Calculated properties

NaSi2O4(OH) (space group Pc) was studied in r2SCAN, where its heat of formation equals -2.52 eV atom⁻¹.